{"compound": "ScHfN2", "space_group": "Pmmn, no. 59", "method": "r2SCAN", "ρph(300 K) along the best-conducting direction (r2SCAN) [μΩ-cm]": 11.26}
{"compound": "W2ReC3", "space_group": "R32", "method": "r2SCAN, with independent particles", "Im(ñ) of the film at 365 nm": 2.53, "film RI at 365 nm": 3.87}
{"compound": "NiGeO3", "space_group": "R-3", "system": "temperature: 300, grain: 20", "method": "Boltzmann equation in r2SCAN+U", "mean fractional linewidth ⟨Γ/ω⟩ at room temperature from the r2SCAN+U phonon Boltzmann equation [%]": 1.24, "off-diagonal share of the phonon thermal conductivity at room temperature in an r2SCAN+U BTE calculation [%]": 1.69}
{"compound": "BeTe(11-22) slab", "space_group": "P6_3mc, no. 186", "method": "r2SCAN+rVV10", "remark": "may be polar", "E_surf [J/m^2]": 0.79}